Calculated properties

Crystal & Space group & System & Theory & tin isomer shift referenced to SnO2 or CaSnO3 [mm/s] & QS(Sn) [mm/s] & Vzz at the Sn nucleus [×10²¹ V/m²] & Electric field gradient asymmetry η at the tin nucleus \\
\hline
CaIrGaSn & Amm2 & 119Sn nuclear gamma resonance (NGR) spectrum & r2SCAN & 1.78 & -0.92 & 10.9 & 0.32 \\
La2IrSn & Cmcm & 119Sn nuclear gamma resonance (NGR) spectrum & r2SCAN & 2.07 & 1.33 & -14.4 & 0.85 \\
Ag2MnSnS4 & I-42m & 119Sn nuclear gamma resonance (NGR) spectrum & r2SCAN & 1.44 & -0.15 & 1.78 & 0.05 \\
C11H19Cl4N3O2Sn & P-1 & 119Sn Mössbauer spectrum & r²SCAN+rVV10 & 0.56 & -0.22 & 2.65 & 0.06 \\
SrAg2Sn2 & I4/mmm & 119Sn nuclear gamma resonance (NGR) spectrum & r2SCAN & 1.94 & -0.59 & 7.07 & 0.00 \\
Ca6Sn2P & P-62m & 119Sn nuclear gamma resonance (NGR) spectrum & r2SCAN & 1.86 & -0.23 & 2.81 & 0.00 \\
BaSr2SnSe4 & Imma & 119Sn nuclear gamma resonance (NGR) spectrum & r²SCAN+rVV10 & 3.98 & 0.04 & -0.44 & 0.57 \\
Y4SnTe2S & Imma & 119Sn nuclear gamma resonance (NGR) spectrum & r²SCAN+rVV10 & 1.87 & 0.06 & -0.72 & 0.72 \\